We ran EV93 on Ag2BiGaS4 [I-4] (on the lattice of Ag2BiGaSe4) and found that its average high-frequency dielectric constant is 6.419, its long-wavelength index of refraction (isotropic average) is 2.534 and its linear birefringence (e-ray index minus o-ray index) is 0.082.
When AgAlGeO4 [I-4] is calculated with r2SCAN+D3(BJ), the average high-frequency dielectric constant is 3.051, the long-wavelength index of refraction (isotropic average) is 1.747 and the linear birefringence (e-ray index minus o-ray index) is -0.001.
When Pb3HgSeTe3 [Amm2] is calculated with HLE16 (remark: doubtful), the average high-frequency dielectric constant is 12.82 and the long-wavelength index of refraction (isotropic average) is 3.580.
We ran EV93 on KAuC2 [P4_2/mmc] and found that its average high-frequency dielectric constant is 3.845, its long-wavelength index of refraction (isotropic average) is 1.961 and its linear birefringence (e-ray index minus o-ray index) is -0.376.
When Cs2LaAgI6 [P-3m1] is calculated with DFT-PBEsol, the average high-frequency dielectric constant is 4.250, the long-wavelength index of refraction (isotropic average) is 2.062 and the linear birefringence (e-ray index minus o-ray index) is 0.038.
When Sr3Lu4O9 [R3] is calculated with DFT-PBEsol, the average high-frequency dielectric constant is 4.082, the long-wavelength index of refraction (isotropic average) is 2.020 and the linear birefringence (e-ray index minus o-ray index) is 0.033.
When LiScAlBiO6 [R3] is calculated with DFT-PBEsol, the average high-frequency dielectric constant is 5.274 and the long-wavelength index of refraction (isotropic average) is 2.297.
When Rb2BiSbO4 [C2] is calculated with DFT-PBEsol, the average high-frequency dielectric constant is 3.925 and the long-wavelength index of refraction (isotropic average) is 1.981.
We ran EV93 on Li4Ag3AuS4 [C2/m] and found that its average high-frequency dielectric constant is 5.250 and its long-wavelength index of refraction (isotropic average) is 2.291.
We ran DFT-PBEsol on MgCu2SiTe4 [I-42m] (remark: doubtful) and found that its average high-frequency dielectric constant is 11.40 and its long-wavelength index of refraction (isotropic average) is 3.376.
We ran r2SCAN+D3(BJ)-ATM on YScF6 [Fm-3m] and found that its average high-frequency dielectric constant is 1.995, its long-wavelength index of refraction (isotropic average) is 1.413 and its linear birefringence (e-ray index minus o-ray index) is 0.000.
We ran DFT-PBEsol on CsRbLi2Hg2Se4 [Cmm2] (on the lattice of CsRbLi2Hg2Te4) and found that its average high-frequency dielectric constant is 4.439 and its long-wavelength index of refraction (isotropic average) is 2.107.
When ordered Sr0.5Ca0.5Br2 [Cmmm] is calculated with DFT-PBEsol, the average high-frequency dielectric constant is 3.106 and the long-wavelength index of refraction (isotropic average) is 1.762.
We ran DFT-PBEsol on NaLiCdTiO4 [I-4] and found that its average high-frequency dielectric constant is 3.635, its long-wavelength index of refraction (isotropic average) is 1.907 and its linear birefringence (e-ray index minus o-ray index) is 0.067.
We ran DFT-PBEsol on SrCu2SiS4 [I-42m] (biaxial ε_∥ = +3.6%, (001) plane) (remark: doubtful) and found that its average high-frequency dielectric constant is 7.622 and its long-wavelength index of refraction (isotropic average) is 2.761.
When lithium azide [C2/m] is calculated with DFT-r2SCAN, the average high-frequency dielectric constant is 2.769 and the long-wavelength index of refraction (isotropic average) is 1.664.